Crystal  Symmetry  Case  Theory  Remark  Result
a-SiO2 (4.1 F/nm²)  -  C atom (bonded to H, 2 C and Hf; one of 8 alike) of intact adsorbed Hf(MeCp)2Me(OMe), adsorbed at an areal density of 0.69/nm²  HSE06 ΔSCF on r²SCAN+rVV10 geometries  not checked against measurements; one small patch, and a learned potential made the glass; the surface is metastable, as it has a lower form; partly dissociated, with a bond stretched by over 18%  core-level C 1s binding-energy shift (relative to C bonded to H, 2 C and Hf in gaseous Hf(MeCp)2Me(OMe), a mean over 8 such atoms) 0.60 eV
amorphous InGaO_x (In/Ga = 1/2)  -  In atom (bonded to 6 O at 2.05 to 2.26 Å), sample 3, generated by quenching, no defect introduced  HSE06 on r²SCAN geometries  such values missed their lab check, which had only other elements; a learned potential made the glass  C_Q (e²qQ/h) of ¹¹⁵In -200 MHz
rock-salt MgO  -  Al_{Mg}-H_{i} associate, charge +1, spin 1/2, about Cs symmetry, nucleus: Mg with 1 H at 1.87 Å and 6 O at 2.07 to 2.20 Å, 1.87 Å from the atom with the most spin, mean of 2 alike  DD-PBE0 on HSE06 geometries  this charge is never the stable one; the isotropic part lacks core polarization  isotropic part of the ²⁵Mg hyperfine tensor 2.40 MHz; b(²⁵Mg) = (A∥ − a)/2 -0.75 MHz
RuSi  Pm-3m  Ga_{Si}, rich limits from the elemental reference phases or the onset of spontaneous vacancy formation, neglecting secondary compound phases  r2SCAN  not checked against measurements; may not be converged with the cell's size  dissolution energy of Ga from bulk Ga (Ru-rich) -0.17 eV; dissolution energy of Ga from bulk Ga (Si-rich) 0.10 eV
aqueous ligand substitution [B(H3SiO4)(OH)2] + H4SiO4 → [B(H3SiO4)2(OH)] + H2O  -  ligand, in any protonation state: silicate  PBE0-D3(BJ)/SMD//B3LYP-D4 with no outer waters  not checked against measurements, and ωB97M-V/SMD's mean absolute error on binding constants is 9.3 log units  log_10 K (25 °C) -2.0
clean Si(001)-(2×1) surface  -  band of the antisymmetric Si-C stretch of C bonded to four Si (mixed with the rock of SiH3 bonded to C; one mode per cell) at the reacting site after the step SiH4(g) → SiH3* + H* (at the two atoms of one dimer (bare Si and bare C)), 2.4 nm² surface cell  PBEsol  not checked against measurements; another conformer than in r2SCAN+rVV10; the product may have lower forms; rough, from few k-points  infrared band strength per cell, summed over the two in-plane axes 650 km/mol
non-crystalline In–Ga–Zn oxide with [In]:[Ga]:[Zn] = 1:4:1  -  O atom (of a hydroxyl; neighbours Ga at 1.91 Å (which has 5 O), In at 2.22 Å (5 O), Ga at 2.30 Å (5 O); H at 1.022 Å; 1.02 Å from the defect) at interstitial H (charge +1; as a hydroxyl; nearest metals Ga at 2.3 Å, In at 2.5 Å, In at 2.5 Å, Ga at 2.6 Å and Ga at 2.8 Å)  r2SCAN  such values missed their lab check; a learned potential made the glass; the sign means little, as η is near 1  ¹⁷O quadrupole coupling constant (C_Q) 3.12 MHz; η (EFG) 0.82
InP  F-43m  interstitial H at the perfect screw dislocation, Burgers vector 1/2⟨110⟩, line along ⟨110⟩, core structure: glide set, reconstructed with a double period, one defect per 16.7 Å of line  r2SCAN  -  distance between H and its closest neighboring atom at the core, charge +1 1.98 angstrom; Löwdin charge on H at the dislocation core in charge state +1 -0.16 e; separation between the most favourable binding site and the centre of the dislocation core in charge state +1 1.1 angstrom; Voronoi excess volume, before segregation, of its most favourable core site at charge +1 2.2 %
an extra Zn atom in amorphous Y2O3  -  Fermi level at mid-gap  r2SCAN  not checked against measurements; a learned potential made the glass  charge state with the lowest formation energy 2 e
step CH3CH2OH* → CH3CHOH* + H* on hfac-precovered Ir(111) (1.9 hfac/nm²)  -  1.61 nm² cell, hfac: hexafluoroacetylacetonate  optB88-vdW//rev-vdW-DF2  the same calculation in rev-vdW-DF2 missed its lab check on clean surfaces' barriers; the barrier may be too high, as the path starts above the reactants' lowest state; the clean surface's cell may differ in width  coverage-induced shift of the transition-state energy from its clean-surface value, both relative to the gas phase -0.04 eV
single Sn atom on freestanding 1T-TiS2 monolayer with one S vacancy in the top S layer  -  -  HSE06+rVV10 on r²SCAN+rVV10 geometries  not checked against measurements  penetration barrier through the sheet from the most stable site 3.11 eV
elementary step *Al(Me-amd)Cl2 → *Al(Me-amd)Cl + *Cl on RuAl(110) (Al/Ru-terminated)  -  Me-amd: N,N'-dimethylacetamidinate  RPBE//rev-vdW-DF2  -  activation energy from the adsorbed reactant 0.13 eV; ETS − E(gas-phase reactant) -0.01 eV
AlN(10-10), with one NH2 on each top Al and one H on each top N  -  band of the wag of NH2 bonded to Al and Hf (mixed with the twist of NH2 bonded to Al and Hf; one mode per cell) at the reacting site after the step N-H* + HfCl4 → N-HfCl3* + HCl, 0.9 nm² cell  rev-vdW-DF2  not checked against measurements; the product may have lower forms  infrared band strength per cell for out-of-plane polarisation 39 km/mol
Ge–Ge oxidation in GeH2(GeH3)–GeH3 (Ge cluster model) by HO2⁻(aq)  -  concerted oxidation with 4 additional explicit waters, etchant concentration 1 mol L⁻¹  PBE0-D3(BJ)/SMD//B3LYP-D4  this method missed its lab check  complexation free energy at 25 °C (reactant complex minus separated reactants) 18.2 kJ mol⁻¹; transition-state Gibbs free energy relative to separated reactants, formation of 2 Ge-O bonds with Ge-Ge and O-O cleavage and H transfer at 25 °C 111.9 kJ mol⁻¹; ΔG of the product complex vs. separated reactants (25 °C) -310.4 kJ mol⁻¹
carbon substituting for oxygen near the interface of amorphous SiO2 on amorphous InGaZnO4  -  2.5 Å from interface 2 on the amorphous InGaZnO4 side  HISS  one site in one model; the glass itself may hold the carrier; includes a wider rearrangement of the stack; an unsure charge correction; its depth differs with its charge; the same calculation in HSE06 missed its lab check  (+4/-2) charge transition level above the a-InGaZnO4 VBM 3.17 eV
rutile GeO2 (P42/mnm) with Ti on 6.25% of the Ge sites (2.2×10²¹ cm⁻³)  -  periodic array of neutral dopants, at the undoped r2SCAN lattice, no spin-orbit coupling  LAK on r²SCAN geometries  not checked against measurements  theoretical mean energy of the Ti d level in the gap (above the valence band edge) 2.93 eV; theoretical bottom of the Ti d level in the gap (above the valence band edge) 2.86 eV; theoretical top of the Ti d level in the gap (above the valence band edge) 2.98 eV; filling of the Ti d level in the gap 0.0 %; share on Ti of the Ti d level in the gap 86 %